DFT results

pristine W(110), hexanethiol adsorbed, 1.13 nm² cell / optB88-vdW//r²SCAN+rVV10 (remark: not checked against measurements) / molecular adsorption energy, E(surface + molecule) − E(surface) − E(molecule): -2.01 eV
L12 Zr3Al, r2SCAN structure / LAK + Boltzmann transport with a constant mean free path (remark: the same calculation in r2SCAN missed its lab check; the mean Hall coefficient's sign depends on the scattering that is assumed) / low-field ordinary Hall constant at 295 K (positive if hole-like): 3.19 ×10⁻¹⁰ m³/C
amorphous Al2O3 surface bearing 7.2 OH groups per nm², MoCl5 adsorbed on a full inhibitor layer of phenol (bound by phenol + OH* → C6H5O* + H2O; 3.6 per nm²), less one molecule per cell,, 1.11 nm² cell, gas at 10 Pa / transition-state theory on rev-vdW-DF2//r²SCAN+rVV10 (remark: not checked against measurements; one patch of a glass that a learned potential made; the slab has a lower form; with estimated vibrations) / log10 of the equilibrium site occupancy (fraction of sites) by the intact molecule at 400 °C, neglecting reactions: -5.2
amorphous HfO2 with 6.7 OH per nm², tetrakis(dimethylamido)hafnium adsorbed on a full inhibitor layer of hexamethyldisilazane (bound by SiMe3(NHSiMe3) + H* → SiC3H9* + SiC3H11N; 2.5 per nm²), 1.19 nm² cell / HSE06-D3(BJ)//r²SCAN+rVV10 (remark: not checked against measurements; one patch of a glass that a learned potential made) / molecular adsorption energy, E(surface + molecule) − E(surface) − E(molecule): -0.92 eV